Calculated properties

According to binary-encounter-Bethe (BEB) theory on Hartree-Fock orbitals with an ωB97M-V threshold, gaseous Cu(nacnac)(SMe2) (name: (dimethyl sulfide)(N,N'-dimethyl-2,4-pentanediiminato)copper) (remark: not checked against measurements) has a total electron-impact ionization cross section at 50 eV of 29.8 Å², a total electron-impact ionization cross section at 70 eV of 32.3 Å², a total electron-impact ionization cross section at 100 eV of 32.2 Å², a total electron-impact ionization cross section at 200 eV of 26.7 Å², a total electron-impact ionization cross section at 500 eV of 16.4 Å² and a total electron-impact ionization cross section at 1000 eV of 10.2 Å².
At the binary-encounter-Bethe (BEB) theory on G0W0 levels//ωB97X-D3(BJ) level, gaseous SnMe(NMe2)2 (name: bis(dimethylamido)(methyl)tin) (remark: not checked against measurements) shows a total electron-impact ionization cross section at 50 eV of 24.7 Å², a total electron-impact ionization cross section at 70 eV of 25.7 Å², a total electron-impact ionization cross section at 100 eV of 24.6 Å², a total electron-impact ionization cross section at 200 eV of 19.1 Å², a total electron-impact ionization cross section at 500 eV of 11.0 Å² and a total electron-impact ionization cross section at 1000 eV of 6.60 Å².
According to binary-encounter-Bethe (BEB) theory on G0W0 levels//ωB97X-D3(BJ), gaseous CoH(CO)3 (name: tricarbonylhydridocobalt) (remark: not checked against measurements) has a total electron-impact ionization cross section at 50 eV of 11.7 Å², a total electron-impact ionization cross section at 70 eV of 13.1 Å², a total electron-impact ionization cross section at 100 eV of 13.6 Å², a total electron-impact ionization cross section at 200 eV of 12.1 Å², a total electron-impact ionization cross section at 500 eV of 7.92 Å² and a total electron-impact ionization cross section at 1000 eV of 5.04 Å².
At the binary-encounter-Bethe (BEB) theory on G0W0 levels//ωB97X-D3(BJ) level, gaseous Pt(cod) (name: (1,5-cyclooctadiene)platinum) (remark: not checked against measurements) shows a total electron-impact ionization cross section at 50 eV of 30.2 Å², a total electron-impact ionization cross section at 70 eV of 31.3 Å², a total electron-impact ionization cross section at 100 eV of 30.0 Å², a total electron-impact ionization cross section at 200 eV of 23.5 Å², a total electron-impact ionization cross section at 500 eV of 13.7 Å² and a total electron-impact ionization cross section at 1000 eV of 8.27 Å².
At the binary-encounter-Bethe (BEB) theory on G0W0 levels//ωB97X-D3(BJ) level, gaseous W(OMe)4 (name: tetramethoxotungsten) (remark: not checked against measurements) shows a total electron-impact ionization cross section at 50 eV of 24.2 Å², a total electron-impact ionization cross section at 70 eV of 25.9 Å², a total electron-impact ionization cross section at 100 eV of 25.5 Å², a total electron-impact ionization cross section at 200 eV of 20.7 Å², a total electron-impact ionization cross section at 500 eV of 12.4 Å² and a total electron-impact ionization cross section at 1000 eV of 7.59 Å².
At the binary-encounter-Bethe (BEB) theory on G0W0 levels//ωB97X-D3(BJ) level, gaseous VEt3(OH) (name: triethyl(hydroxo)vanadium) (remark: not checked against measurements) shows a total electron-impact ionization cross section at 50 eV of 24.1 Å², a total electron-impact ionization cross section at 70 eV of 25.5 Å², a total electron-impact ionization cross section at 100 eV of 24.8 Å², a total electron-impact ionization cross section at 200 eV of 19.8 Å², a total electron-impact ionization cross section at 500 eV of 11.7 Å² and a total electron-impact ionization cross section at 1000 eV of 7.11 Å².
According to binary-encounter-Bethe (BEB) theory on G0W0 levels//ωB97X-D3(BJ), gaseous Ru(CO)2(NH3) (name: amminedicarbonylruthenium) (remark: not checked against measurements) has a total electron-impact ionization cross section at 50 eV of 16.7 Å², a total electron-impact ionization cross section at 70 eV of 17.7 Å², a total electron-impact ionization cross section at 100 eV of 17.5 Å², a total electron-impact ionization cross section at 200 eV of 14.3 Å², a total electron-impact ionization cross section at 500 eV of 8.61 Å² and a total electron-impact ionization cross section at 1000 eV of 5.28 Å².
At the binary-encounter-Bethe (BEB) theory on G0W0 levels//ωB97X-D3(BJ) level, gaseous MoCl(NCMe) (name: (acetonitrile)chloromolybdenum) (remark: not checked against measurements; a ground state's spin is unsure) shows a total electron-impact ionization cross section at 50 eV of 17.5 Å², a total electron-impact ionization cross section at 70 eV of 18.0 Å², a total electron-impact ionization cross section at 100 eV of 17.1 Å², a total electron-impact ionization cross section at 200 eV of 13.3 Å², a total electron-impact ionization cross section at 500 eV of 7.68 Å² and a total electron-impact ionization cross section at 1000 eV of 4.63 Å².
At the binary-encounter-Bethe (BEB) theory on G0W0 levels//ωB97X-D3(BJ) level, gaseous La(SH)2 (name: bis(sulfanyl)lanthanum) (remark: not checked against measurements) shows a total electron-impact ionization cross section at 50 eV of 16.7 Å², a total electron-impact ionization cross section at 70 eV of 16.4 Å², a total electron-impact ionization cross section at 100 eV of 14.9 Å², a total electron-impact ionization cross section at 200 eV of 10.9 Å², a total electron-impact ionization cross section at 500 eV of 5.97 Å² and a total electron-impact ionization cross section at 1000 eV of 3.52 Å².
At the binary-encounter-Bethe (BEB) theory on G0W0 levels//ωB97X-D3(BJ) level, gaseous Zr(NHMe)(NMe2)3 (name: tris(dimethylamido)(methylamido)zirconium) (remark: not checked against measurements) shows a total electron-impact ionization cross section at 50 eV of 36.4 Å², a total electron-impact ionization cross section at 70 eV of 38.2 Å², a total electron-impact ionization cross section at 100 eV of 37.0 Å², a total electron-impact ionization cross section at 200 eV of 29.2 Å², a total electron-impact ionization cross section at 500 eV of 17.0 Å² and a total electron-impact ionization cross section at 1000 eV of 10.3 Å².
At the binary-encounter-Bethe (BEB) theory on G0W0 levels//ωB97X-D3(BJ) level, gaseous Si(OMe)3 (name: trimethoxosilicon) (remark: not checked against measurements) shows a total electron-impact ionization cross section at 50 eV of 15.9 Å², a total electron-impact ionization cross section at 70 eV of 17.2 Å², a total electron-impact ionization cross section at 100 eV of 17.0 Å², a total electron-impact ionization cross section at 200 eV of 13.9 Å², a total electron-impact ionization cross section at 500 eV of 8.33 Å² and a total electron-impact ionization cross section at 1000 eV of 5.09 Å².
According to binary-encounter-Bethe (BEB) theory on G0W0 levels//ωB97X-D3(BJ), gaseous InH(NMe2)2 (name: bis(dimethylamido)hydridoindium) (remark: not checked against measurements) has a total electron-impact ionization cross section at 50 eV of 21.3 Å², a total electron-impact ionization cross section at 70 eV of 22.5 Å², a total electron-impact ionization cross section at 100 eV of 22.0 Å², a total electron-impact ionization cross section at 200 eV of 17.6 Å², a total electron-impact ionization cross section at 500 eV of 10.5 Å² and a total electron-impact ionization cross section at 1000 eV of 6.38 Å².